indium zinc oxide (amorphous, 1 In per 2 Zn), O atom (bonded to 2 In and 2 Zn at 1.92 to 2.18 Å), quenched sample no. 6, free of defects; LAK on r2SCAN geometries (remark: such values missed their lab check; a learned potential made the glass; the sign means little, as η is near 1); ¹⁷O quadrupolar coupling constant C_Q: 1.18 MHz
amorphous Ga-Zn oxide (Ga:Zn = 2:1), O atom (neighbours Ga at 1.79 Å (which has 4 O), Ga at 1.82 Å (5 O); 3.53 Å from the defect) at an O vacancy with one H 3.0 Å away (charge -1; as H on metal; the missing O was bonded to 2 Ga and 2 Zn; the metals nearest to the vacant site are Ga at 1.1 Å, Ga at 1.7 Å, Zn at 2.5 Å, Ga at 3.2 Å and Zn at 3.4 Å); LAK on r2SCAN geometries (remark: such values missed their lab check; a learned potential made the glass; metals trap two of the electrons; includes a lasting rearrangement of the glass); ¹⁷O quadrupolar coupling constant C_Q: -4.32 MHz; EFG asymmetry parameter η: 0.78